Calculated properties

| Compound | System | Method | Remark | Shortest bond from adsorbate S to surface Ta [Å] |
|---|---|---|---|---|
| H2S on bare θ-phase TaN(0001) terminating in Ta | coverage 1.12 × 10¹⁴ cm⁻², molecular state | rev-vdW-DF2 | the surface is metastable, as it has a lower form; at best metastable, as a reacted form is lower in r2SCAN+rVV10 | 2.48 |